Calculated properties

formula; space group; system; method; remark; result; experimental value
ordered Sn0.25Ge0.75Se; P21/m; atomically thin sheet, 2 layers; r2SCAN+rVV10; -; VBM depth below vacuum 4.83 eV; -
HfNF; F-43m; (110) surface plane, 9.1 Å film; AM05; -; electron affinity χ 1.57 eV; -
Pd3Li; Pm-3m; (111) surface plane, 9.0 Å film; GGA-PBE; -; density of states N(E) averaged over approximately EF ± 0.2 eV 1.128 states/eV per atom; -
ZnSe; -; (110) surface plane, 16.2 Å film; GGA-PBE; -; surface formation energy 0.32 J/m2; surface energy 0.6 J/m² ((110) face, fracture energy, fracture experiments)
Ga7PAs5Sb; Cm; -; LDA; -; calculated highest occupied to lowest unoccupied eigenvalue gap 0.000 eV; -
Na6MnCl8; Fm-3m; -; HSE; -; maximum atom-resolved spin moment 4.527 μB; -
TiAs; P63/mmc; -; GGA-PBE; -; E_f -0.92 eV/atom; -
Rh3Te4; C2/m; (001) surface plane, 17.8 Å film; GGA-PBEsol; -; surface formation energy 1.19 J/m2; -
Mo3S4Se2; Cm; -; r²SCAN; doubtful; electron band mass 0.60 mₑ; -
beta-Si3N4; P63/m; (0001) surface plane, 7.3 Å film; HSE; -; electron affinity χ 3.43 eV; Si3N4 (amorphous): electron affinity 2.1 eV
α-GeTe; R3m; (11-20) surface plane, 4.2 Å film; revPBE+SOC; -; calculated Eg (direct) 0.578 eV; -
Pt3NiSi4; Pm; Ga replacing Pt (Ga_Pt) (site 1 of 3), 16.7% Ga; GGA-PBE; -; density of states N(E) averaged over approximately EF ± 0.4 eV 0.363 states/eV per atom; -
CoAuTl2Al2; R-3m; (11-20) surface, 6.3 Å film; GGA-PBE; -; vacuum work function 4.11 eV; -
Ge3C; P3m1; (11-20) surface plane, 5.5 Å film; GGA-PBE; doubtful; density of states N(E) averaged over approximately EF ± 0.2 eV 0.129 states/eV per atom; -
Ti2CN; R-3m; neutral N vacancy (V_N), 28-atom cell; GGA-PBE; -; "mean outward relaxation of the nearest neighbours around the defect 0.083 angstrom; greatest distance moved by any host atom 0.087 angstrom"; -
MnReS4; P-1; atomically thin sheet, 2 layers; vdW-DF-C09; doubtful; electron affinity χ 4.98 eV; -